DFT results

## AlAg2Mg2 [C2/c]
DFT-r2SCAN results
bulk modulus: 60 GPa

## BiAg2 [Fd-3m]
DFT-r2SCAN results
bulk modulus: 80 GPa

## InPtRhZr [I-4m2]
DFT-r2SCAN results
bulk modulus: 182 GPa

## Sr4Pt3Ga [Pmm2]
DFT-r2SCAN results
bulk modulus: 47 GPa

## Mn5La4Si4O22 [C2/m]
r²SCAN+U results
bulk modulus: 142 GPa

## PtIr3Zr2Si4 [P-4m2]
DFT-r2SCAN results
bulk modulus: 220 GPa

## Mg24Er5 [I-43m]
DFT-r2SCAN results
bulk modulus: 42 GPa

## Al8ScLa3 [R3m]
DFT-r2SCAN results
bulk modulus: 74 GPa

## ScZnGa [P63mc]
DFT-r2SCAN results
bulk modulus: 91 GPa

## MnKAs [P4/nmm]
r²SCAN+rVV10 results
bulk modulus: 33 GPa

## MoSrO2N [P4/mmm]
DFT-r2SCAN results
bulk modulus: 212 GPa

## AgCoSc2C [P4/mmm]
DFT-r2SCAN results
bulk modulus: 125 GPa

## Os4NdP12 skutterudite
DFT-r2SCAN results
bulk modulus: 188 GPa

## SrPdCuSi2 [I-4m2]
DFT-r2SCAN results
bulk modulus: 98 GPa

## La2Ti2O5Se2 [C2/m]
DFT-r2SCAN results
bulk modulus: 79 GPa

## YAgOSe [P4/nmm]
DFT-r2SCAN results
bulk modulus: 84 GPa

## In4ZnLa [P21/m]
DFT-r2SCAN results
bulk modulus: 57 GPa

## Ga3Au2Ca2 [C2/m]
DFT-r2SCAN results
bulk modulus: 70 GPa

## Zr4MnTe8 [C2/m]
r²SCAN+rVV10 results
bulk modulus: 42 GPa

## Ga3Ir4NbY2 [P-4m2]
DFT-r2SCAN results
bulk modulus: 153 GPa

## Pd2Mg3Sr [P6/mmm]
DFT-r2SCAN results
bulk modulus: 58 GPa

## Zn3BeO4 [Pmn21]
DFT-r2SCAN results
bulk modulus: 166 GPa

## As2Se3 [R-3m]
r²SCAN+rVV10 results
bulk modulus: 40 GPa
lab value: As2Se3 (amorphous): bulk modulus 14 GPa (adiabatic)

## HfZrMoAu [P4mm]
DFT-r2SCAN results
bulk modulus: 154 GPa